DFT-r2SCAN run on Cl at the symmetric Σ7 [1̄11] tilt grain boundary on the (321) plane in bcc Mo, solute swapped for a Mo atom 0.7 Å from the plane of the boundary, one per 0.93 nm² of boundary area (remark: this method missed its lab check) finished: energy change on moving the solute from a substitutional site in bulk Mo to the segregation site = -1.55 eV
r²SCAN-D4/SMD//B3LYP-D4 run on the aqueous cleavage of the B-O bond of B(OH)F-OSi(OH)3 (a cluster model of borosilicate glass) by water (helped by H3PO4), 3 further explicit waters, etchant at 1 mol/L, associative path (remark: this method missed its lab check; in ωB97M-V/SMD it lies below a neighboring minimum, so is no barrier from that side) finished: ΔG‡(TS2, H transfer) measured from the separated reactants at 25 °C = -4.9 kJ/mol
TASK run on V_O–2Cl complex near the interface of a-HfO₂ on a-In₂O₃, d_int = 0.6 Å (in a-In₂O₃, from interface #1) (remark: one site in one model; shallow levels aren't counted; includes a wider rearrangement of the stack) finished: stable charge state at the VBM of amorphous In₂O₃ = 2 e, stable charge state at the CBM of amorphous In₂O₃ = 0.00 e
HSE06 ΔSCF on r²SCAN geometries run on InGaZnO₄ in the amorphous state, nearest metal to an H on metal at an O vacancy holding one H (charge -1; with two electrons trapped on metals) (remark: not checked against measurements; a learned potential made the glass; most sites may ionize in a larger cell; some sites include a lasting rearrangement of the glass; most sites are probably less stable than at charge +1) finished: intersite spread in the chemical shift of the Ga 2p photoelectron binding energy (1σ, restricted to the 18 sites where that atom is Ga) = 0.21 eV, intersite spread in the chemical shift of the In 3d photoelectron binding energy (1σ, restricted to the 13 sites where that atom is In) = 0.26 eV
RPBE on rescaled r²SCAN geometries run on titanium nitride (space group Fm3̄m, cubic), freestanding 1.1-nm-thick (111)-oriented thin film, thickness 9 atomic layers, two Ti-terminated surfaces, T = 300 K, I ∥ [12̄1] (remark: not checked against measurements) finished: conductance per unit width in the ballistic limit = 9.47 G₀/nm, area-normalized ballistic conductance = 0.660 ×10¹⁵ S/m², specific ballistic conductance (G/A) divided by its bulk value = 0.526, electrical conductivity normalized to the bulk value for the same constant relaxation time = 0.201, majority-spin fraction of the ballistic conductance = 47 %
transition-state theory on r²SCAN+rVV10 run on OH-terminated wz-CoO(0001), 5.7 bridge-bonded OH per nm², a model for cobalt's native oxide, reaction C6H6N* + H2 → aniline + H* at a full inhibitor layer of aniline (bound by aniline + OH* → C6H6N* + H2O; 3.6 per nm²), supercell area 1.40 nm², p_gas = 10 Pa (remark: this method missed its lab check on layers' densities and losses; includes a rearrangement of the surface; the reference surface relaxed to a lower form; the surface rearranged as it relaxed) finished: log10(r_net / s⁻¹) per site at 150 °C, competing reactions neglected = -5.5, log10(r_net / s⁻¹) per site at 250 °C, competing reactions neglected = -3.0, log10(r_net / s⁻¹) per site at 350 °C, competing reactions neglected = -1.5, log10(r_net / s⁻¹) per site at 450 °C, competing reactions neglected = -0.7
r²SCAN+rVV10 run on antipolar orthorhombic (Pbca) ZrO2 with Er on 12.5% of the cation sites and compensating vacancies on 3.12% of the O sites, stress-free, one quasi-random Zr28Er4O62 cell (remark: not checked against measurements) finished: shortest axis of the pseudocubic unit cell = 5.090 angstrom, pseudocubic lattice parameter bpc, with apc ≤ bpc ≤ cpc = 5.134 angstrom, longest pseudocubic lattice constant = 5.257 angstrom
r²SCAN+rVV10 run on Si₄₀O₄₀N₁₈C₁₀H₁₄ model of amorphous SiOCN with 11 at.% hydrogen, reaction Si-C + HF → Si-F + H-C of one molecule with one Si-C bond, at one 1.84 Å bond picked for a low transition state, with the attacked Si bonded to 2 O, 1 N and 1 C, and the leaving C to 4 Si at angles of 96°, 103° and 119° to the bond, in the product (remark: the glass is a bond-switching model) finished: distance of the departing carbon atom from the attacked silicon atom = 3.16 angstrom, r(Si_attacked–F_molecule) = 1.58 angstrom, interatomic distance between the reacting molecule's F and the migrating H = 3.75 angstrom, internuclear distance r from the migrating H to the leaving-group C = 1.08 angstrom
optB88-vdW//r²SCAN+rVV10 run on Si(100) (2×1) reconstructed surface with every dimer atom capped by one H, bis(cyclopentadienyl)dihydridomolybdenum adsorbed, slab cell with a surface area of 1.18 nm² (remark: not checked against measurements) finished: molecular adsorption energy (negative if bound) = -0.65 eV
ωB97M-V/SMD//B3LYP-D4 run on water-induced Si-C bond scission in the SiF₃-CH₂SiH₃ cluster model of SiC or SiCO in aqueous solution, +3 explicit H2O, pure H2O, associative (remark: this method missed its lab check) finished: product complex (PC) electronic energy relative to infinitely separated reactants = -104.1 kJ/mol
DFT-r2SCAN run on 3C-SiC (F-43m) at a substitutional Sn doping level of 7.6×10²⁰/cm³ (1.56% of C sites), neutral dopants arranged periodically, fixed undoped r2SCAN cell, without spin-orbit interaction (remark: not checked against measurements) finished: number of free charge carriers in the host bands per impurity atom = 0.00
B2GP-PLYP-D3(BJ)//ωB97X-D3(BJ) run on the gas-phase dissociative ionization e⁻ + CHF2CN → CHFCN + F⁺ + 2 e⁻, parent molecule: difluoroacetonitrile (remark: this method's mean absolute error is over its lab check's limit) finished: thermochemical onset at 0 K = 21.87 eV